Simulation summary

At the OFR2 level, scandium on the platinum site in Cu3Au-type Pt3Ti (8.33% Sc-doped) (remark: doubtful) shows a D(E) averaged from about 0.4 eV below to about 0.4 eV above EF of 0.827 states/eV per atom.

According to DFT-HSE06, Hf substituting for Zr in LiZrPdAl (F-43m) (1 in 8) has a calculated maximum gap around the Fermi energy of 1.082 eV and a calculated energy gap between occupied and unoccupied states of 1.082 eV.

At the DFT-PBEsol level, a neutral Pd vacancy in Pd3Te8 (R-3) (33-atom cell, Pd-rich) shows a defect formation enthalpy ΔHf of 1.43 eV.

According to HSE12s, trigonal As2Cr3Fe3Ge (#157) has a D(E) averaged from about 0.4 eV below to about 0.4 eV above EF of 0.210 states/eV per atom, a spin polarisation in the vicinity of the Fermi level of 75.38 % and a max. atomic spin moment ms of 4.096 Bohr magnetons.